- Mg3Si(BO3)2(CO3)2 (space group R-3): BSE on r2SCAN boron K-edge XANES linear dichroic signal 29.30 Mb